First-principles data

r²SCAN gives the (110) facet of Nb₂LiO₅ [Cmmm, orthorhombic] a surface energy γ of 0.5 J m⁻². r²SCAN gives the (001) surface of Ca2LuNbO6 [P21/c] a surface energy γ of 1.2 J m⁻². r²SCAN predicts that the (11-20) facet of PdMgY [P-62m, hexagonal] has a surface energy γ of 1.1 J m⁻². r²SCAN predicts that the (110) facet of MnZr₈Hf₂Sb₅ [I422, tetragonal] has a surface energy γ of 1.4 J m⁻². r²SCAN predicts that the (301) facet of Ta₃B₂ [P4/mbm, tetragonal] has a surface energy γ of 3.5 J m⁻². r²SCAN gives the (211) facet of Cu₂BiO₄ [I4₁/a, tetragonal] a surface energy γ of 0.8 J m⁻². r²SCAN gives the (310) facet of AlSc₃N [Pm-3m, cubic] a surface energy γ of 1.9 J m⁻². r²SCAN predicts that the (111) facet of ScNd₂Si₂ [P4/mbm, tetragonal] has a surface energy γ of 1.4 J m⁻². r2SCAN+rVV10 gives the (10-10) facet of wurtzite MgSe a surface energy γ of 0.6 J m⁻². r²SCAN predicts that the (100) facet of Sn₁₆Cu₁₉ [P1, triclinic] has a surface energy γ of 0.8 J m⁻². r²SCAN gives the (110) facet of Zn₂OSe [I-42d, tetragonal] a surface energy γ of 0.6 J m⁻². r²SCAN predicts that the (01-12) surface of LaZn2PN4 [P3121] has a surface energy γ of 1.8 J m⁻². r²SCAN predicts that the (10-11) facet of GaMo₂C MAX phase [P6₃/mmc, hexagonal] has a surface energy γ of 1.9 J m⁻². r²SCAN predicts that the (130) surface of Cd3TeSe2 [Imm2] has a surface energy γ of 0.4 J m⁻². r²SCAN gives the (102) surface of Ti2CrRh [P4/mmm] a surface energy γ of 2.3 J m⁻². r²SCAN gives the (001) facet of Pt₄Ac₄La [C2/m, monoclinic] a surface energy γ of 0.7 J m⁻². r2SCAN+U predicts that the (01-15) facet of MgTiMoP₃O₁₂ [R3c, rhombohedral] (remark: perhaps lowered by a distortion) has a surface energy γ of 0.9 J m⁻². r2SCAN+rVV10 predicts that the (11-1) facet of ordered HgI₁.₅Br₀.₅ [Cm, monoclinic] has a surface energy γ of 0.1 J m⁻². r²SCAN predicts that the (012) facet of Au₂BaAs₄ [Fddd, orthorhombic] has a surface energy γ of 0.5 J m⁻². r²SCAN predicts that the (001) surface of SrTi2As2O [P4/mmm] has a surface energy γ of 0.6 J m⁻². r2SCAN+rVV10 predicts that the (010) facet of HfAsS [Immm, orthorhombic] has a surface energy γ of 1.0 J m⁻². r²SCAN predicts that the (011) facet of ScCuBaS₃ [Cmcm, orthorhombic] has a surface energy γ of 0.6 J m⁻². r2SCAN+rVV10 predicts that the (001) surface of TiSeCl [P21/m] has a surface energy γ of 0.1 J m⁻². r²SCAN gives the (001) facet of Ga₂BaAs₂ [P2/m, monoclinic] a surface energy γ of 0.5 J m⁻².